Crystal	Space group	observed	Functional	Static dielectric constant
Li2O2	Pnma	-	DFT-r2SCAN	8
Sr4MgSi2N6	Fddd	-	DFT-r2SCAN	18
CsRb2PdF5	P4/mbm	-	DFT-r2SCAN	9
ZrPtGe	F-43m	-	DFT-r2SCAN	20
calcite-type InBO3	R-3c	-	DFT-r2SCAN	9
V2MoSiO6	P1	-	r2SCAN+U and HSE06	12
Co3FeS4	P-43m	-	r2SCAN+U and HSE06	10
MgHgSe2	Pmn21	-	r2SCAN and r2SCAN+rVV10	13
Gd4Al4O11	Pm	-	r2SCAN and PBEsol	25
La3CuGeS7	P63	-	DFT-r2SCAN	15
CaRuO3	Cmcm	-	r2SCAN and HSE06	17
SrLaAgSe2S	Cmcm	-	r2SCAN and r2SCAN+rVV10	15
YAgF4	P4/mmm	-	DFT-r2SCAN	9
AlVO3	P-1	-	r2SCAN+U and HSE06	16
BaDy2CuO5	Pnma	static permittivity = 14.9 (ceramic, at 10.56 GHz)	r2SCAN and PBEsol+U	18
CaAg2ZrF8	I-4	-	DFT-r2SCAN	14
In2IrO6	Pnnm	-	r2SCAN and HSE06	21
MgMn2Ge4O12	C2	-	r2SCAN+U and HSE06	10
Gd2SiO5	C2/c	-	r2SCAN and HSE06	12
Ag2Zn2TeO6	C2/m	-	DFT-r2SCAN	8
6H-CdI2	P3m1	CdI2 (phase not stated): static permittivity = 5.4 (along c, infrared reflectivity)	r2SCAN and r2SCAN+rVV10	10
Sr3As2	Pnma	-	r2SCAN and r2SCAN+rVV10	16
W2MoS6	P-6m2	-	r2SCAN and r2SCAN+rVV10	10
MgCoGe2O6	P-1	-	r2SCAN+U and HSE06	8